DFT results

Task: estimate the r2SCAN+rVV10 result for 1H-MoS2 monolayer (free-standing) with two nearest-possible S vacancies on opposite faces, plus one Se atom (at the transition state for passing through) (remark: bonds of the sheet break open).
Answer: theoretical band gap at Γ for a periodic sheet of 79 atoms 0.94 eV

Q: What does HSE06-D3(BJ) on r2SCAN+rVV10 geometries give for h-BN monolayer (free-standing) with a four-atom hole from one N and its three neighbours, 6 rim atoms each holding one H, plus one S atom (where it lands)?
A: The theoretical band gap at Γ for a periodic sheet of 74 atoms is 4.55 eV.